{"formula": "tetragonal NaBaAgSnSe4", "sg": "I-4", "xc": "PBEsol+D3(BJ)+SOC", "ΔEf [eV atom⁻¹]": -0.90}
{"formula": "monoclinic Sr3Zn2Sn4", "sg": "C2/m", "xc": "PET-MAD-S 1.6 (machine-learned potential)", "ΔEf [eV atom⁻¹]": -0.60}
{"formula": "tetragonal Rb2TeCl6", "sg": "I4/m", "xc": "DFT (PBEsol)", "ΔEf [eV atom⁻¹]": -1.34, "experiment": "Rb2TeCl6 (Fm-3m): formation enthalpy = -1.425 eV/atom (single crystal, 298 K)"}
{"formula": "rhombohedral MgHfO3", "sg": "R-3", "xc": "HSE06 hybrid DFT", "ΔEf [eV atom⁻¹]": -3.25}
{"formula": "tetragonal YAuCuSi2", "sg": "I-4m2", "xc": "HSE06 hybrid DFT", "remark": "doubtful: it includes the strain energy of another functional's geometry", "ΔEf [eV atom⁻¹]": -0.64}
{"formula": "hexagonal Y3Au5", "sg": "P-62m", "xc": "HSE06 hybrid DFT", "remark": "doubtful: it includes the strain energy of another functional's geometry", "ΔEf [eV atom⁻¹]": -0.84}
{"formula": "Ni2Co5CuAl8", "sg": "Amm2", "xc": "DFT (PBEsol)", "ΔEf [eV atom⁻¹]": -0.58}
{"formula": "In8Bi4Se3S", "sg": "C222", "xc": "r2SCAN meta-GGA", "ΔEf [eV atom⁻¹]": -0.29}